Computed values

Compound; Symmetry; Method; Remark; Energy of mixing from Cd6SnO8 and Zn6SnO8 in the Fm-3m structure [meV/atom]
Zn5CdSnO8; Immm; AM05; doubtful: the cell and its end members may not have kept one structure; 27.48
Zn4Cd2SnO8; I4/mmm; HSE06 hybrid DFT; doubtful: the cell and its end members may not have kept one structure; 74.76